## a-InGaO (In:Ga = 1:5), Ga atom (bonded to 4 O; 2.70 Å from the defect) at an O vacancy (charge 0; the missing O was bonded to 1 In and 2 Ga; nearest metals Ga at 1.4 Å, In at 2.0 Å, Ga at 2.7 Å, Ga at 2.9 Å and Ga at 3.3 Å)
DFT-r2SCAN results
remark: such values missed their lab check; a learned potential made the glass
C_Q (e²qQ/h) of ⁷¹Ga: 19.1 MHz
η (EFG): 0.33

## non-crystalline In–Ga–Zn oxide with [In]:[Ga]:[Zn] = 1:4:1, Ga atom (bonded to 4 O; 3.81 Å from the defect) at an O vacancy with one H 3.1 Å away (charge -1; as H on metal; the missing O was bonded to 3 Ga; the metals nearest to the vacant site are Ga at 1.6 Å, Ga at 2.3 Å, Ga at 2.6 Å, Ga at 3.0 Å and Zn at 3.2 Å)
HSE06 on r2SCAN geometries results
remark: such values missed their lab check; a learned potential made the glass; it may ionize in a larger cell; metals trap two of the electrons, and in HSE06 such forms are almost never as stable as charge +1; includes a lasting rearrangement of the glass
C_Q (e²qQ/h) of ⁷¹Ga: 37.1 MHz

## non-crystalline Ga2O3, Ga atom (bonded to 5 O; 3.29 Å from the defect) at an O vacancy (charge 0; the missing O was bonded to 3 Ga; nearest metals Ga at 1.4 Å, Ga at 1.8 Å, Ga at 2.2 Å, Ga at 2.8 Å and Ga at 3.0 Å)
LAK on r2SCAN geometries results
remark: such values missed their lab check; a learned potential made the glass; the sign means little, as η is near 1
C_Q (e²qQ/h) of ⁷¹Ga: -10.4 MHz